Calculated properties

r2SCAN with HSE06 band edges predicts that a molybdenum atom occupying a barium lattice site (MoBa) in rhombohedral BTO (R3m) (best-case growth conditions for incorporation, μ_Mo = 0 eV and μ_Ba = -3.61 eV with the elemental standard states as zero) (remark: not checked against measurements) has a formation energy in the +4 charge state with the Fermi level at the valence band maximum of -7.38 eV, a formation energy in the +3 charge state with the Fermi level at the valence band maximum of -5.32 eV, a formation energy in the +2 charge state with the Fermi level at the valence band maximum of -3.11 eV, a formation energy in the +1 charge state with the Fermi level at the valence band maximum of -0.44 eV and a formation energy for EF in the middle of the band gap of 0.54 eV.
harmonic transition-state theory on RPBE//rev-vdW-DF2 predicts that the reaction Si2H6* → 2 SiH3* on Co/Si-terminated CoSi(100) precovered with 1.9 (EtCp) per nm² (periodic surface cell of 1.56 square nanometres) (remark: the barrier may be too high, as the path starts above the reactants' lowest state; a lower path, on which other bonds change too, may exist) has a log10 of the backward rate constant in site⁻¹ s⁻¹ at 300 °C and unit coverages of 3.1 and a log10 of the reactive uptake coefficient at 300 °C, excluding site blocking by the layer of -3.7.
HISS gives the arsenic-arsenic pair (AsSi–AsSi) in silicon (Si) (total magnetic moment 0 μB for q = +2 and 1 μB for q = +1) (remark: the pair isn't bound at some charges) a mass-weighted displacement ΔQ between charge states +2 and +1 of 2.05 amu^½ Å and a largest atom displacement on changing charge state, +2/+1 of 0.13 Å.
r2SCAN-D4//ωB97X-D3(BJ) predicts that the gas-phase dissociative electron attachment e⁻ + Ti(OMe)4(AsH3) → Ti(OMe)3(AsH3)⁻ + OCH3 (remark: not checked against measurements; a ground state's spin is unsure) has a 0 K thermochemical threshold energy of 4.00 eV.
r²SCAN gives one impact of a neutral 25 eV Ar atom on TMS-capped α-cristobalite SiO2(101) with 2.4 nm⁻² OSi(CH3)3 and 2.4 nm⁻² OH (normal incidence, aimed 0.1 Å from the highest Si atom, on a line passing 0.87 Å from H 2.2 Å above the top and 1.28 Å from C 1.2 Å above the top, slab at 0 K) (remark: not checked against measurements; a longer run might end differently; one trajectory, not a mean) a net impact-induced energy change after slab relaxation, counting departed species at rest and taking the unimpacted slab plus free projectile as zero of 4.12 eV.
RPBE-D3//r2SCAN+rVV10 predicts that WCl5 adsorbate on a clean wurtzite ZnO(10-10) slab (non-dissociative adsorption, θ = 0.75 nm⁻²) (remark: not checked against measurements; a bond of the surface opens) has an Ead (negative values indicate attraction to the surface) of -3.16 eV.
GGA-PBEsol predicts that non-polar orthorhombic Hf0.5Zr0.5O2 (space group Pbcn) co-doped with 3.12 cat.% Ba and 3.12 cat.% W (zero stress, one Hf15Zr15BaWO64 special quasirandom structure (SQS)) (remark: not checked against measurements) has a short lattice constant of the pseudocubic cell of 4.985 Å, a pseudocubic lattice parameter bpc, with apc ≤ bpc ≤ cpc of 5.187 Å and a largest pseudocubic lattice parameter of 5.649 Å.
r2SCAN+rVV10//rev-vdW-DF2 gives N2 adsorbed on Ru(0001) with a precoverage of 4.9 C2H5 nm⁻² (periodic surface cell of 1.02 square nanometres) (remark: the same calculation in rev-vdW-DF2 missed its lab check on clean surfaces; the layer has a lower arrangement that the search missed; the search may have missed a lower arrangement of the layer) an adsorption energy, with more negative values meaning stronger binding of -0.92 eV and a shift in adsorption energy vs. the clean surface (positive if weaker) of -0.08 eV.